DFT results

Within DFT-PBEsol, the (11-22) surface of Ti3V2Ge3 [P63/mcm] is found to have a workfunction of 4.1 eV.
The (103) surface of SrAu2Al2 [I4/mmm] was studied in DFT-r2SCAN, where its workfunction equals 3.6 eV.
The (211) surface of Er2MgGa2 [P4/mbm] was studied in DFT-r2SCAN, where its workfunction equals 3.7 eV.
Within DFT-r2SCAN, a (201)-oriented tetragonal bismuth copper oxytelluride surface [P4/nmm, #129] is found to have a workfunction of 3.5 eV.